Within HISS, Ge on Ga's site near the interface of amorphous HfO2 on amorphous InGa3Zn2O8 (3.3 Å into the amorphous InGa3Zn2O8 from interface 1) (remark: one site in one model; shallow levels aren't counted; includes a wider rearrangement of the stack) is found to have a Fermi-level-independent charge state in the band gap of amorphous InGa3Zn2O8 of 1 e.
A Ga atom (bonded to 4 O; 3.00 Å from the defect) at interstitial H (charge -1; as H on metal; nearest metals Zn at 1.7 Å, In at 1.9 Å, Zn at 2.6 Å, Ga at 2.8 Å and Ga at 3.0 Å) in a-InGaZnO4 obtained at a quenching rate of 270 K ps⁻¹ was studied in HSE06 on r2SCAN geometries (remark: such values missed their lab check; a learned potential made the glass; usually not the lowest form at this charge), where its NQCC C_Q for Ga-71 equals 20.1 MHz.
Within r2SCAN+rVV10, an m-HfO2 (100) slab in vacuum (P21/c, 6 cation layers) (NH substituted for O on both faces, 2 per face per 27 Å² cell) (remark: not checked against measurements) is found to have an average nearest-neighbour bond length in cation plane 1 counted inwards from the surface (mean of upper and lower faces) of 2.111 angstrom, an average nearest-neighbour bond length in cation plane 2 counted inwards from the surface (mean of upper and lower faces) of 2.129 angstrom and an average nearest-neighbour bond length in cation plane 3 counted inwards from the surface (mean of upper and lower faces) of 2.127 angstrom.
N occupying the oxygen site in amorphous 1:3:2 In-Ga-Zn oxide (fourfold-coordinated O site, originally 1.79 Å from Ga, 1.94 and 2.10 Å from two Zn, 2.41 Å from In) was studied in HSE06 (relaxed in HSE06) (remark: a learned potential made the glass; not checked against measurements, and a related check on crystals missed; one site in one model; includes a lasting rearrangement of the glass), where its effective U parameter (correlation energy) equals -0.21 eV.
Cl incorporated on the N sublattice in boron nitride (BN) (space group F-43m, no. 216) was studied in r2SCAN with HSE06 band edges (remark: an unsure finite-size correction), where its zero-phonon line (ZPL) for hole capture at q = +1 equals 4.54 eV, its d_FC (hole capture, initial charge state +1) equals 0.95 eV, its average phonon energy for hole capture in charge state +1 equals 108 meV, its HR factor S, lower limit (h⁺ capture, charge state +1) equals 8.8, its classical energy barrier for hole capture by multiphonon emission at charge +1 equals 3.37 eV and its spectral width of the emission at T = 300 K (h⁺ capture, initial q = +1) equals 0.77 eV.
Within CCSD(T)//ωB97X-D3(BJ), the gas-phase dissociative ionization e⁻ + AlH(nBu) → AlH + nBu⁺ (rearranged) + 2 e⁻ (remark: not checked against measurements) is found to have a thermochemical reaction threshold ΔE(0 K) of 8.87 eV.
atomic Cl adsorbed on bare zinc-blende ZnS(110) (adsorbate surface density 0.82 × 10¹⁸ m⁻²) was studied in r2SCAN+rVV10 (remark: the gap nearly closes, so it's sensitive to the cell and method), where its energy cost of deforming the surface to its adsorbed geometry equals 0.54 eV, its interaction energy of the deformed adsorbate and surface equals -2.01 eV, its non-local van der Waals contribution to the adsorption energy equals -0.12 eV, its ΔE_ZPE on adsorption equals 0.02 eV and its harmonic wavenumber of the highest-frequency adsorbate mode equals 313 cm⁻¹.
Within LAK on r2SCAN geometries, an H atom (neighbours Zn at 1.80 Å (which has 4 O), In at 2.04 Å (5 O); nearest O at 2.31 and 2.46 Å) at interstitial H (charge 0; as H on metal; nearest metals Zn at 1.8 Å, In at 2.0 Å, Zn at 3.1 Å, In at 3.1 Å and Zn at 3.1 Å) in amorphous multicomponent oxide with In, Ga and Zn cations in a mole ratio of 4:2:3 (remark: a learned potential made the glass; the structure isn't a minimum in HSE06; this form is never the stable one in HSE06) is found to have a s-channel spin population in the atom's projector augmented-wave sphere of 0.149 electrons.
the reaction MoF4* → MoF3* + F* on Mo/N-terminated β-Mo2N(001) was studied in harmonic transition-state theory on rev-vdW-DF2 (remark: this method missed its lab check on barriers), where its 200 °C forward rate constant, log10(k/s⁻¹) equals 4.6, its 300 °C forward rate constant, log10(k/s⁻¹) equals 6.1, its 400 °C forward rate constant, log10(k/s⁻¹) equals 7.2 and its base-10 logarithm of the per-site reverse rate constant in s⁻¹ at 300 °C and unit coverages equals 7.8.
Within r2SCAN, N on O's site in amorphous In-Ga-Zn oxide (In:Ga:Zn = 5:1:3) (at an O site originally bonded to In at 2.07 Å, Zn at 2.15 Å, In at 2.23 Å, In at 2.34 Å, Fermi level at the conduction band minimum, against ½N2 and ½O2) (remark: a learned potential made the glass; not checked against measurements, and a related check on crystals missed; one site in one model; may include the glass's own relaxation) is found to have a formation energy in charge state -1 of 4.52 eV.
CH3CH(CH3)NC(CH3)O* + O* -> CH3CH(CH2)NC(CH3)O* + OH* on Co (0001) was studied in rev-vdW-DF2 (remark: not checked against measurements), where its reaction energy with each species adsorbed separately equals 0.27 eV.
Within PBEsol, off-center substitutional Cl at the Pt site in Pt2Al3 (space group P-3m1, no. 164) (remark: not checked against measurements) is found to have a formation energy above that of the most favorable Cl site, at the Pt-rich extreme where the formation energy of a native defect falls to zero of 0.27 eV, a formation energy above that of the most favorable Cl site, at the Al-rich extreme where the formation energy of a native defect falls to zero of 0.00 eV and a formation energy relative to the most stable Cl site, at the midpoint of the chemical potential range of 0.00 eV.
Within HSE06 on r2SCAN geometries, a Ga atom (bonded to 4 O; 3.86 Å from the defect) at interstitial H (charge -1; as a hydroxyl; nearest metals Ga at 2.4 Å, Zn at 2.4 Å, Zn at 2.7 Å, Zn at 3.1 Å and Zn at 3.2 Å) in amorphous Ga-Zn-O with Ga:Zn = 1:1 (remark: such values missed their lab check; a learned potential made the glass; metals trap two of the electrons, and in HSE06 such forms are almost never as stable as charge +1; includes a lasting rearrangement of the glass) is found to have a NQCC C_Q for Ga-71 of 13.7 MHz.
the fourth transition state in the aqueous cleavage of the Si-O bond of Si(NH2)2(OH)-OSiH3 (a cluster model of silicon oxynitride) by water (helped by H3PO4) (3 further explicit waters, etchant at 1 mol/L, associative path; at this point: H transfer) was studied in B3LYP-D4/C-PCM, where its length of the Si–O bond to the leaving group equals 1.755 angstrom and its imaginary frequency magnitude equals 519 cm⁻¹.
Within HSE06 + Boltzmann transport with a constant mean free path, sodium (Na) (space group Im-3m, no. 229) (after r2SCAN structural relaxation) (remark: not checked against measurements) is found to have a three-axis average of the transverse orbital MR at a field-mean free path product of 100 T nm of 0.00 %, a three-axis average of the transverse orbital MR at a field-mean free path product of 1000 T nm of 0.00 %, an orbital contribution to the longitudinal magnetoresistance at Bλ = 100 T nm, averaged over x, y and z of 0.00 % and an orbital contribution to the longitudinal magnetoresistance at Bλ = 1000 T nm, averaged over x, y and z of 0.00 %.
Within HSE06, interstitial Ag in α-quartz silica (space group P3_221, no. 154) (charge 0, spin 1/2, about C2 symmetry, nucleus: O with 2 Si at 1.62 to 1.63 Å, 2.96 Å from the atom with the most spin, mean of 2 alike) (remark: this charge is never the stable one) is found to have a net p-electron spin within the atom's projector augmented-wave sphere of 0.003 electrons.
Zr-doped InGaZnO4 (R3m, 11.1% of In sites substituted, 1.4×10²¹ cm⁻³) (Ga/Zn layer-ordered crystal, periodic neutral dopants, pristine r2SCAN cell, no SOC) was studied in HSE06 on r2SCAN geometries (remark: this method missed its lab check), where its calculated energy gap change of the dopant-free host with an equal number of excess electrons in a homogeneous neutralizing background equals -0.130 eV, its blue shift of the absorption edge of the undoped host at the same electron concentration in jellium equals 1.257 eV, its electron optical mass in the jellium-doped pure host at equal carrier density equals 0.443 mₑ and its unscreened plasma energy ħω_p of the undoped host at the same electron density in jellium equals 2.06 eV.
Within r2SCAN, an N dangling bond (backed by two Si) with added H near the interface of nitrided SiO2 on Si(110) (0.2 Å from interface 2 on the Si side) (remark: one site in one model; the defect moves or rebonds away from this site; a lower structure may be missing; the same calculation in HSE06 missed its lab check) is found to have a binding energy (positive if bound) relative to interstitial H 5.3 Å into the amorphous SiO2 (Fermi level at the VBM of Si) of 1.60 eV, a binding energy (positive if bound) relative to interstitial H 5.3 Å into the amorphous SiO2 (Fermi level at mid-gap of Si) of 2.32 eV and a binding energy (positive if bound) relative to interstitial H 5.3 Å into the amorphous SiO2 (Fermi level at the CBM of Si) of 2.23 eV.
an isolated slab with 6 metal-atom layers built from bulk P42/nmc Hf0.5Zr0.5O2 in the (110) orientation (Miller indices referred to a 3.6 × 3.6 × 5.2 Å cell, alternating Hf and Zr planes, 2 HF adsorbed per 26 Å² cell on each surface) was studied in HSE06 on r2SCAN+rVV10 geometries (remark: not checked against measurements; it may have no barrier to the lower form; only metastable), where its surface formation energy (mean of both faces, relative to the crystal and free HF at 0 K) equals -0.94 J/m2, its E_rel w.r.t. monoclinic P21/c bulk and HF(g) at 0 K equals -131.9 meV per cation and its average adsorption energy E_ads per HF molecule, referenced to the clean slab (negative if favourable) equals -2.252 eV.
gaseous HfCp2Cl⁻ (singlet, anion of: chlorobis(cyclopentadienyl)hafnium) was studied in PBE0-D3(BJ)//ωB97X-D3(BJ), where its ΔE_elec(triplet − singlet) equals 0.13 eV.
the Ta(CH3O)* ⟶ Ta* + CH3O* dissociation on the Al-terminated (110) facet of Al3Ta was studied in RPBE//rev-vdW-DF2 (remark: this method puts whole depositions too far uphill), where its reaction energy with each species adsorbed separately equals 0.89 eV.
Within ωB97M-V/C-PCM//B3LYP-D4, the aqueous cleavage of the Si-H bond of Si(GeH3)2F-H (a cluster model of SiGe) by HF2⁻ (3 further explicit waters, etchant at 1 mol/L, associative path) (remark: this method missed its lab check; B3LYP-D4 and ωB97M-V disagree, so the saddle may be misplaced) is found to have a ΔG‡(25 °C, largest rise from reactants or any earlier minimum) of 56.9 kJ mol⁻¹ and a log10(k_Eyring/s⁻¹) per bond at 25 °C with 1 mol/L etchant of 2.8.
Within HSE06 on r2SCAN+rVV10 geometries, tetragonal BaTiO3, 180° DW, (100) wall plane, V_O at the wall (a, b lattice-matched to SrTiO3, defect charge +2 e, position (0, 0.5, 0.5) in fractions of the non-polar parent unit cell, 1 defect/65 Å² of domain wall) (remark: not checked against measurements; uncorrected for its images' field, which can attract the wall) is found to have a binding energy of the defect to the domain wall, positive for attraction of 0.046 eV and a magnitude of ΔE between the domains on either side of the wall of 0.000 eV.
an antiparallel bilayer of InSe midway between AbbA BaaB and AbbA CbbC stacking (stacking notation starts at the bottom, capitals mark anions) was studied in rev-vdW-DF2 (remark: not checked against measurements; sensitive to the choice of valence shells), where its energy relative to AbbA BaaB stacking equals 15.17 meV per unit cell and its interlayer gap Δz between the interfacial atomic planes equals 3.152 angstrom.
Within HSE06 on r2SCAN geometries, a Ga atom (bonded to 4 O; 3.91 Å from the defect) at an O vacancy holding one H (charge -1; as H on metal; the missing O was bonded to 1 In and 2 Ga; nearest metals In at 1.6 Å, Ga at 1.7 Å, Ga at 2.0 Å, Zn at 3.4 Å and In at 3.8 Å) in amorphous multicomponent oxide with In, Ga and Zn cations in a mole ratio of 1:2:1 (remark: such values missed their lab check; a learned potential made the glass; metals trap two of the electrons, and in HSE06 such forms are almost never as stable as charge +1) is found to have a NQCC C_Q for Ga-71 of 17.0 MHz.
Within ωB97M-V//ωB97X-D3(BJ), the polar dissociation of an isolated RuO3F molecule to RuO2F⁺ and O⁻ by electron impact (remark: not checked against measurements; unsure, as CCSD(T) disagrees; the double hybrid and the other functionals disagree; a ground state's spin is unsure) is found to have a thermochemical reaction threshold ΔE(0 K) of 12.37 eV.
Within r2SCAN+rVV10, monoclinic P21/c Hf0.5Zr0.5O2 with 6.25% cation-site Y doping and 1.56% of O sites vacant for charge compensation (epitaxially strained to the (001) plane of the polar phase at -3% biaxial strain, in its own lowest-energy orientation, single Hf15Zr15Y2O63 SQS) is found to have an average Bader charge per Y atom of 2.23 e, an average Bader charge per Hf atom of 2.70 e, an average Bader charge per Zr atom of 2.67 e and an average Bader charge per O atom of -1.35 e.
Within HSE06-D3(BJ)//r2SCAN+rVV10, the reaction O-H* + Ru(EtCp)2 → O-Ru(EtCp)* + EtCpH (Ru(EtCp)2 = bis(ethylcyclopentadienyl)ruthenium) at a full inhibitor layer of butanethiol (bound by BuSH + OH* → C4H9S* + H2O; 3.1 per nm²) on OH-terminated amorphous Ta2O5 (4.7 OH nm⁻²) (lateral cell area: 1.27 nm²) (remark: not checked against measurements; one patch of a glass that a learned potential made; the slab has a lower form) is found to have a reaction energy from the separated reactants to the adsorbed products of 0.83 eV.
the gas-phase dissociative electron attachment e⁻ + ScCl2(SH) → ScCl(SH)⁻ + Cl was studied in PBE0-D3(BJ)//ωB97X-D3(BJ) (remark: not checked against measurements), where its thermochemical reaction threshold ΔE(0 K) equals 3.80 eV.
Within optB86b-vdW on r2SCAN geometries, vacancy-mediated Co diffusion in RuTi (space group Pm-3m, no. 221) (replacing titanium, with a titanium-site vacancy as its partner) (remark: not checked against measurements) is found to have an E_b(solute–vacancy), with E_b > 0 for attraction of -0.20 eV.
A Ga self-interstitial in beta-gallium oxide (charge +2, spin 1/2, about Cs symmetry, nucleus: O with 3 Ga at 1.82 to 1.84 Å, 1.82 Å from the atom with the most spin) was studied in r2SCAN on HSE06 geometries (remark: this charge is never the stable one; in a test radical the isotropic part was over 25% off the all-electron value), where its ¹⁷O hyperfine coupling (A_xx + A_yy + A_zz)/3 equals -86.0 MHz and its A_dip(¹⁷O) (A∥ = A_iso + 2A_dip) equals -7.71 MHz.
the gas-phase dissociation RuCpCl(CO)2⁺ → RuCp(CO)2⁺ + Cl was studied in ωB97M-V//ωB97X-D3(BJ) (remark: not checked against measurements), where its dissociation energy at 0 K equals 2.22 eV.